With HISS, we obtain for the (001) Ag₂CaSn surface (Pmmn, orthorhombic) (10.6 Å thick layer) an average DOS within approximately ±0.2 eV of the Fermi level of 0.173 states/eV per atom. Calculations on the (11-20) surface of AgAuPdSn (P3m1) (6.2 Å film) with TM yield an average DOS within approximately ±0.2 eV of the Fermi level of 0.405 states/eV per atom. Calculations on Au₄CrPd₄ (I4/mmm, tetragonal) with HSEsol (remark: not the ground state) yield an average DOS within approximately ±0.2 eV of the Fermi level of 0.375 states/eV per atom, a spin polarization ratio near the Fermi energy of 35.71 % and a maximum site-projected spin moment of 3.843 μ_B. Calculations on the (010) AgAuCu₂Sn₂ surface (Cmcm, orthorhombic) (18.9 Å thick layer) with r2SCAN+SOC yield an average DOS within approximately ±0.2 eV of the Fermi level of 0.327 states/eV per atom.